First-principles data

| crystal | space group | case | functional | remark | result |
|---|---|---|---|---|---|
| YCu3O4 | Pm-3n | - | LDA+U | - | density of states within about 0.4 eV of the Fermi level 0.368 states/eV per atom |
| Hf6In2N | P-3m1 | (0001) surface, 10.2 Å film | r²SCAN | - | surface energy 1.88 J/m² |
| BaScZn2 | P4/mmm | - | GGA-PBEsol | without LO-TO splitting | highest zone-center phonon frequency 191 cm⁻¹ |
| monoclinic In₂TiF₆ (indium titanium fluoride) | C2/m, #12 | S-on-F substitution (SF) (site 1 of 2), 1 in 18 | vdW-DF-C09 | doubtful: it includes the strain energy of another functional's geometry | substitution energy 4.26 eV |
| monoclinic C₃CoS₆Ta₆ | C2/m, #12 | neutral vacancy on the Ta sublattice (VTa) (6-fold site), 32-atom cell | r²SCAN | - | mean outward shift of the defect site's first shell of neighbours -0.001 Å; largest shift of a host atom 0.150 Å |
| trigonal YScSe₂ (yttrium scandium selenide) | P3̄m1, #164 | (112̄0) surface, 9.5 Å film | HSE | - | work function 2.72 eV |
| hexagonal Rb₂KAs (rubidium potassium arsenide) | P6₃/mmc, #194 | Si-on-As substitution (SiAs), 1 in 8 | r2SCAN+SOC | - | substitution energy 2.97 eV |
| trigonal H₄Mg₄PRa₄Sb₃ | P3m1, #156 | - | r2SCAN+rVV10 | doubtful | hole mass (harmonic mean over directions) 0.519 m_e |
| monoclinic Hf₂ZrSnS₈ (hafnium zirconium tin sulfide) | C2/m, #12 | atomically thin sheet, 3 layers | BEEF-vdW | - | hole mass (harmonic mean over directions) 2.653 m_e |
| triclinic silver dimolybdate | - | Hg-on-Ag substitution (HgAg) (5-fold site), 1 in 8 | SCAN+rVV10 | doubtful | net spin moment of the cell 1 μB |
| tetragonal BeMg₂S₂Se | I4mm, #107 | - | GGA-PBEsol | - | mean electron effective mass 0.37 electron masses |
| tetragonal intermetallic MgHf₂Zr | P4mm, #99 | - | PET-OMAD-S (machine-learned potential) | - | lowest optical phonon at the zone centre (negative if imaginary) 89.50 cm⁻¹ |
| LaCo2SiP | I4mm | (100) surface, 7.9 Å film | MACE-MPA-0 (machine-learned potential) | - | surface energy 1.38 J/m² |
| orthorhombic MoSeTe₃W | Pmm2, #25 | Sb-on-Te substitution (SbTe) (site 1 of 3), 1 in 12 | vdW-DF2 | - | substitution energy 1.07 eV |
| orthorhombic Ca₃VN₃ (calcium vanadium nitride) | Cmcm, #63 | Cr-on-vanadium substitution (Cr_V), 1 in 4 | DFT-LDA | doubtful | net spin moment of the cell 0.000 μB; largest spin moment on one atom 0.000 μB |
| orthorhombic SrLa₂Ir₆Si₆ (strontium lanthanum iridium silicide) | Fmmm, #69 | - | r²SCAN | - | volume 17.7 Å³ per atom |